According to r2SCAN+rVV10, Ba4As2S [I-42d, tetragonal] has a F_vib including zero-point energy at 50 K of 17 meV/atom, a F_vib including zero-point energy at 100 K of 10 meV/atom, a F_vib including zero-point energy at 200 K of -20 meV/atom, a F_vib including zero-point energy at 298 K of -61 meV/atom, a F_vib including zero-point energy at 600 K of -233 meV/atom and a F_vib including zero-point energy at 1000 K of -521 meV/atom. At the r2SCAN+rVV10 level, Mg2Al2Se3S2 [P-3m1] shows a F_vib including zero-point energy at 50 K of 41 meV/atom, a F_vib including zero-point energy at 100 K of 38 meV/atom, a F_vib including zero-point energy at 200 K of 23 meV/atom, a F_vib including zero-point energy at 298 K of -2 meV/atom, a F_vib including zero-point energy at 600 K of -119 meV/atom and a F_vib including zero-point energy at 1000 K of -332 meV/atom.